First-principles data

Task: estimate the r2SCAN on HSE06 geometries result for the F interstitial paired with substitutional S on the C site in 4H-SiC (P6₃mc, No. 186) (4H polytype, charge 0, spin 1/2, on the hexagonal site of C, about Cs symmetry, nucleus: C with 4 Si at 1.84 to 1.88 Å, 1.84 Å from the atom with the most spin) (remark: probably depends on the cell's size).
Answer: net spin within the atom's Voronoi cell 0.027 electrons

Q: What does DD-r2SCAN give for substitutional Cu on the Zn site in ZnTe (most favourable atomic arrangement for each defect charge) (remark: not checked against measurements)?
A: The (0/-) thermodynamic transition level above the valence band edge is 0.33 eV, the dε(0/-1)/dP, referenced to the VBM is -10 meV/GPa and the pressure coefficient of the depth of the (0/-1) charge transition level below the conduction band edge is 116 meV/GPa.
Experimentally, ZnTe (F-43m) has a defect level above the valence band of 0.15 eV (for Cu, acceptor, Cu on Zn site).

Q: What does HSE06 on r2SCAN geometries give for an H atom (of a hydroxyl; nearest O at 0.986 and 1.86 Å; its O has Ga at 1.87 Å (which has 4 O), Ga at 1.96 Å (5 O)) at interstitial H (charge -1; as a hydroxyl; nearest metals Ga at 2.5 Å, Ga at 2.5 Å, Ga at 2.7 Å, Ga at 2.9 Å and Ga at 3.1 Å) in a-Ga₂O₃ (remark: such values missed their lab check, which had only other elements; a learned potential made the glass; metals trap two of the electrons)?
A: The C_Q (e²qQ/h) of ²H is 0.227 MHz and the electric-field-gradient (EFG) asymmetry η is 0.11.

Task: estimate the PBEsol ΔSCF on r2SCAN+rVV10 geometries result for a B atom (in BH2; bonded to 2 H, and to 3 Cu of the surface) of the adsorbed product of the step BH3 → BH2* + H* on bare Cu(111) (coverage 1.14 per nm²) (remark: not checked against measurements; the product may have lower forms).
Answer: shift in B 1s core ionisation energy (binding energy plus adsorbate-free surface work function) relative to boron attached to 3 H in BH₃ gas -4.96 eV

Task: estimate the HISS result for an O interstitial near where HfO₂ meets the (0001) face of GaN (1.0 Å into the amorphous HfO2 from interface 1, the Ga face, (0001), of GaN against HfO2, bonded to 2 Ga + 1 N at charge +2, bonded to 1 Ga + 2 Hf at charge -2, Fermi level at the VBM of GaN, against O2 molecules) (remark: one site in one model; the defect moves or rebonds away from this site; not checked against measurements).
Answer: E_form(q = 0) 0.56 eV

Task: estimate the LDA on r2SCAN+rVV10 geometries result for the WN(0001)/w-Zn₀.₆₇Mg₀.₃₃O(0001)/WN(0001) junction in short circuit with W termination of both electrodes (8 cation monolayers, ordered supercell with zigzag chains of the less abundant cation, NiAs-type WN strained to match the film in-plane, single-domain) (remark: not checked against measurements; an interface reacted; carriers spilled into the film in r2SCAN+rVV10, so barriers and fields reflect a pinned band edge, not the interface).
Answer: Ez in the film (+z along the out-of-plane polarization) -0.8 MV/cm

Q: What does harmonic transition-state theory on r2SCAN+rVV10//rev-vdW-DF2 give for the reaction SiClCH3* → CH3* + SiCl* on Mo/Si-terminated tetragonal MoSi2(110) (remark: the same calculation in rev-vdW-DF2 missed its lab check on barriers)?
A: The log₁₀ of the forward rate constant kf (s⁻¹) at 200 °C is 1.7, the log₁₀ of the forward rate constant kf (s⁻¹) at 300 °C is 3.6, the log₁₀ of the forward rate constant kf (s⁻¹) at 400 °C is 4.9 and the log10 kb (s⁻¹ per site, unit coverages) at 300 °C is 8.8.

Task: estimate the DFT (r2SCAN) result for a Si dangling bond (backed by two C and one N) with an added Cl near the nitrided SiO₂/4H-SiC(11-20) interface (depth 0.7 Å in 4H-SiC, interface 2) (remark: one site in one model; the site was built around H, so may be tight; a lower structure may be missing; not checked against measurements).
Answer: passivation energy (negative if exothermic) relative to molecular Cl₂, for EF at the 4H-SiC mid-gap -2.74 eV and energy of passivation by HCl with release of 1/2 H₂ (exothermic if negative), Fermi level at mid-gap of 4H-SiC -1.77 eV

Q: What does DFT (r2SCAN) give for the O interstitial in MoP (P-6m2, No. 187) (lowest-energy site, O coordinated by 3 Mo and 6 P) (remark: rough, from a coarse k-mesh)?
A: The trace of the relaxation volume tensor is 8.9 Å³.

Task: estimate the LAK with a full core hole on r2SCAN geometries result for an O atom (neighbours Ga at 1.89 Å (which has 4 O), Ga at 1.91 Å (4 O), Ga at 1.96 Å (5 O); 2.47 Å from the defect) at an O vacancy (charge +2; the missing O was bonded to 3 Ga; nearest metals Ga at 2.2 Å, Ga at 2.2 Å, Ga at 2.8 Å, Ga at 3.3 Å and Zn at 3.4 Å) in amorphous Ga-Zn mixed oxide with a molar Ga-to-Zn ratio of 2:1 (1 eV line broadening, absolute energy scale set by the measured peak of ZnO) (remark: not checked against measurements; a learned potential made the glass; includes a lasting rearrangement of the glass).
Answer: maximum cross-section σ_max of the 1st of 3 O K-edge absorption peaks 0.89 Mb, σ_abs at O K-edge peak 2 of 3 0.91 Mb and maximum cross-section of the 3rd of 3 peaks in the O K-edge absorption spectrum 0.66 Mb

Task: estimate the r2SCAN+rVV10 result for a single P adatom on bare TiN(111), ending in Ti (remark: this method missed its lab check on barriers; the program warned about an electronic state; the slab's magnetism may be an artefact).
Answer: Ea for hopping along the fast-diffusion direction 0.255 eV

Task: estimate the PBEsol + harmonic transition-state theory on rescaled r2SCAN geometries and vibrations result for migration of the C interstitial in V₂N (P-31m, No. 162) (via kick-out of N by C, along the fastest direction [001], p(CH₄) = p(H₂) = 1 bar, assuming a dilute solution and no compound formation) (remark: not checked against measurements; the lowest interstitial has a host atom off its site, which may take a high barrier to reach; in the undisturbed crystal it would dissolve less, bind to vacancies more strongly and perhaps move faster; one saddle of the network is mostly a move of host atoms, with an assumed prefactor; beyond the dilute limit, so only a formal value).
Answer: common logarithm of the permeability coefficient in atoms per metre per second at 400 °C 0.5 and common logarithm of the permeability coefficient in atoms per metre per second at 800 °C 10.8